DFT results

crystal & space group & system & functional & remark & result \\
\hline
Ti$_{2}$VMoN$_{2}$ & Imm2 & (100) surface plane, d$_{slab}$ = 4.0 Å & LDA & - & density of states within about 0.2 eV of the Fermi level 0.906 states/eV per atom \\
SnCuO$_{2}$ & P4mm & 2D slab, layer count 3 & PBE+D3(BJ) & doubtful & density of states within about 0.2 eV of the Fermi level 0.382 states/eV per atom \\
Cu & Fm-3m & - & PBEsol+D3(BJ) & - & density of states within about 0.2 eV of the Fermi level 0.298 states/eV per atom; mean Fermi velocity 10.93 10⁵ m/s \\
NbVC & P3m1 & (11$\bar{2}$0) surface plane, d$_{slab}$ = 6.1 Å & LDA & - & density of states within about 0.2 eV of the Fermi level 0.972 states/eV per atom \\
PtPdSi$_{2}$ & Pmn2$_{1}$ & - & PBEsol & - & density of states within about 0.2 eV of the Fermi level 0.231 states/eV per atom; shear modulus (Hill average) 75.61 GPa; Young's modulus (Hill average) 199.6 GPa \\
HfTiSi$_{4}$ & Amm2 & (010) surface plane, d$_{slab}$ = 7.2 Å & LDA & - & density of states within about 0.2 eV of the Fermi level 0.704 states/eV per atom \\
AgAl$_{3}$ & C2/m & (100) surface plane, d$_{slab}$ = 14.3 Å & PBE & doubtful: the k-mesh, or the interpolation on it, may be too coarse & density of states within about 0.2 eV of the Fermi level 0.406 states/eV per atom \\
Fe$_{3}$Sn & - & (0001)-oriented film, ~8 Å thick, outermost Sn replaced by Si & PBE & - & density of states within about 0.2 eV of the Fermi level 0.777 states/eV per atom; spin polarisation near the Fermi level -24.45 %; largest spin moment on one atom 2.679 μB \\
mackinawite (FeS) & P4/nmm & 2D slab, layer count 5 & rVV10 & doubtful & density of states within about 0.2 eV of the Fermi level 0.534 states/eV per atom \\
Ni$_{2}$TlSe$_{2}$ & I4/mmm & - & PBE & - & density of states within about 0.2 eV of the Fermi level 0.926 states/eV per atom \\
NiAs-type SnCu & - & (10$\bar{1}$0) surface plane, d$_{slab}$ = 7.1 Å & PBEsol & - & density of states within about 0.2 eV of the Fermi level 0.510 states/eV per atom \\
FeNi2 & I4/mmm & (110) surface, 3.6 Å film & AM05 & - & density of states within about 0.2 eV of the Fermi level 1.230 states/eV per atom; largest spin moment on one atom 2.995 μB \\
ScMo$_{2}$Ga$_{4}$ & I4/mmm & (101) surface plane, d$_{slab}$ = 8.2 Å & PBE & - & density of states within about 0.2 eV of the Fermi level 0.541 states/eV per atom \\
Os & P6$_{3}$/mmc & (10$\bar{1}$0) surface plane, d$_{slab}$ = 14.2 Å & PBE & - & density of states within about 0.2 eV of the Fermi level 0.955 states/eV per atom \\
fcc Ag & - & (001) surface plane, d$_{slab}$ = 12.0 Å & SCC-DFTB (tight binding) & - & density of states within about 0.2 eV of the Fermi level 0.321 states/eV per atom \\
TiSnSe$_{4}$ & C2/m & 2D slab, layer number N = 1 & r²SCAN+rVV10 & - & density of states within about 0.2 eV of the Fermi level 0.195 states/eV per atom \\